Simulation summary

* Sn7Ge3Pb2 (P3m1, No. 156): MACE-MPA-0 (machine-learned potential) frequency of the lowest Γ-point optical mode (negative values denote imaginary frequencies) 15.10 cm-1